DFT results

At the PBEsol ΔSCF on r2SCAN+rVV10 geometries level, a surface Hf atom (bonded to 6 O, and to Cl of the adsorbate; 1.3 Å below the adsorbate-free surface's top heavy atom; one of 3 alike) beside the adsorbed product of the step TiCl3* → TiCl2* + Cl* (earlier: TiCl4 dissociates at its bond to Cl) on clean monoclinic HfO<sub>2</sub>(-111) surface (θ = 0.76 nm⁻²) (remark: its lab check passed, but had no case like this; its calibration, in a metal, may not carry over; the product may have lower forms; less sure for a transition metal in a compound) shows an E<sub>B</sub>(Hf 4f7/2) (adsorbate-free surface E<sub>vac</sub> = 0, calibrated to one experimental line) of 21.49 eV.